Calculated properties

Compound; System; Theory; Remark; Result
a-In–Ga–Zn–O with cation ratio In:Ga:Zn = 3:1:1; "Zn atom (bonded to 4 O; 3.51 Å from the defect) at an O vacancy with one H 3.4 Å away (charge -1; as H on metal; the missing O was bonded to 2 In, 1 Ga and 1 Zn; the metals nearest to the vacant site are In at 1.9 Å, In at 1.9 Å, In at 2.5 Å, Zn at 2.5 Å and Ga at 3.3 Å)"; LAK on r2SCAN geometries; "such values missed their lab check; a learned potential made the glass; metals trap two of the electrons, and in HSE06 such forms are almost never as stable as charge +1"; quadrupole coupling C_Q of ⁶⁷Zn 7.7 MHz
amorphous Ga-Zn mixed oxide with a molar Ga-to-Zn ratio of 1:2; "Zn atom (bonded to 4 O; 2.47 Å from the defect) at interstitial H (charge -1; as H on metal; nearest metals Zn at 1.6 Å, Zn at 1.7 Å, Zn at 2.3 Å, Zn at 2.5 Å and Ga at 2.9 Å)"; r2SCAN meta-GGA; "such values missed their lab check; a learned potential made the glass; usually not the lowest form at this charge"; "quadrupole coupling C_Q of ⁶⁷Zn -14.7 MHz; field-gradient asymmetry η 0.22"
amorphous In-Zn mixed oxide with a molar In-to-Zn ratio of 1:5; Zn atom (bonded to 4 O at 1.88 to 2.03 Å), pristine, quenched model 3; r2SCAN meta-GGA; "such values missed their lab check; a learned potential made the glass"; "quadrupole coupling C_Q of ⁶⁷Zn 33.9 MHz; field-gradient asymmetry η 0.43"
amorphous Ga-Zn oxide (Ga:Zn = 2:1); Zn atom (bonded to 4 O at 1.93 to 2.03 Å), defect-free, quenched sample 8; r2SCAN meta-GGA; "such values missed their lab check; a learned potential made the glass"; "quadrupole coupling C_Q of ⁶⁷Zn 10.9 MHz; field-gradient asymmetry η 0.04"
amorphous In-Ga-Zn oxide (In:Ga:Zn = 1:3:6); "Zn atom (bonded to 4 O; 3.50 Å from the defect) at an O vacancy (charge 0; the missing O was bonded to 1 In, 1 Ga and 2 Zn; nearest metals Zn at 1.6 Å, Zn at 1.7 Å, In at 2.2 Å, Ga at 2.4 Å and Zn at 2.8 Å)"; r2SCAN meta-GGA; "such values missed their lab check; a learned potential made the glass"; "quadrupole coupling C_Q of ⁶⁷Zn 12.8 MHz; field-gradient asymmetry η 0.66"
amorphous Ga-Zn oxide (Ga:Zn = 1:5); "Zn atom (bonded to 4 O; 3.10 Å from the defect) at interstitial H (charge -1; as a hydroxyl; nearest metals Ga at 2.4 Å, Zn at 2.4 Å, Zn at 2.8 Å, Zn at 3.0 Å and Zn at 3.1 Å)"; HSE06 on r2SCAN geometries; "such values missed their lab check; a learned potential made the glass; metals trap two of the electrons, and in HSE06 such forms are almost never as stable as charge +1; includes a lasting rearrangement of the glass"; quadrupole coupling C_Q of ⁶⁷Zn -22.5 MHz
a-In–Ga–Zn–O with cation ratio In:Ga:Zn = 1:3:2; "Zn atom (bonded to 5 O; 2.43 Å from the defect) at interstitial H (charge -1; as a hydroxyl; nearest metals Ga at 2.4 Å, Zn at 2.4 Å, In at 2.7 Å, Ga at 3.0 Å and Ga at 3.0 Å)"; HSE06 on r2SCAN geometries; "such values missed their lab check; a learned potential made the glass; metals trap two of the electrons, and in HSE06 such forms are almost never as stable as charge +1"; quadrupole coupling C_Q of ⁶⁷Zn 15.9 MHz
amorphous Ga-Zn mixed oxide with a molar Ga-to-Zn ratio of 1:1; "Zn atom (bonded to 4 O; 3.70 Å from the defect) at interstitial H (charge +1; as a hydroxyl; nearest metals Zn at 2.3 Å, Zn at 2.3 Å, Ga at 2.4 Å, Zn at 2.5 Å and Ga at 3.0 Å)"; HSE06 on r2SCAN geometries; "such values missed their lab check; a learned potential made the glass"; quadrupole coupling C_Q of ⁶⁷Zn 22.9 MHz